Computed values

O vacancy with added H near the amorphous HfO2/amorphous In3GaZn2O8 interface, depth in a-HfO2 = 0.1 Å, relative to interface 1 by hybrid DFT (HSE06) (remark: one site in one model; shallow levels aren't counted; the passivant doesn't stay bonded at the defect; includes a wider rearrangement of the stack) → stable charge across the gap of amorphous In3GaZn2O8 3 e